Computed values

Task: estimate the HSE06 result for monoclinic WReON3H2 in No. 6.
Answer: calculated VBM–CBM gap 1.3 eV

Task: estimate the HSE06 result for monoclinic Si3SbAs3 in No. 12.
Answer: calculated VBM–CBM gap 1.3 eV

Task: estimate the HSE06 result for tetragonal YSn2O3Cl in No. 129.
Answer: calculated VBM–CBM gap 1.4 eV

Q: What does DD-RSH-CAM with spin-orbit coupling give for monoclinic GeSeS in No. 14?
A: The calculated VBM–CBM gap is 3.2 eV.

Task: estimate the DD-r2SCANH with spin-orbit coupling result for monoclinic Ga2Al2GeSb2Te in No. 5.
Answer: calculated VBM–CBM gap 1.2 eV

Task: estimate the r2SCANh result for monoclinic Mg3WO6 in No. 7.
Answer: calculated VBM–CBM gap 4.5 eV

Task: estimate the HSE06 result for AgAl5S8 in R-3m.
Answer: calculated VBM–CBM gap 2.1 eV

Task: estimate the HSE06 result for trigonal AgPb2Nb3O10 in No. 156.
Answer: calculated VBM–CBM gap 1.8 eV